Simulation summary

Q: What does RPBE give for the (10-14) surface of HfZrC2 in R-3m (slab: large)?
A: The F adsorption energy (RPBE) is -0.69 eV.

Task: estimate the RPBE result for the Y3NiTe2(1 0 -1) surface in C2/m.
Answer: F adsorption energy (RPBE) -2.16 eV

Task: estimate the RPBE result for the ZnGa11N12(11-20) surface in P31m (slab: large).
Answer: F adsorption energy (RPBE) 0.15 eV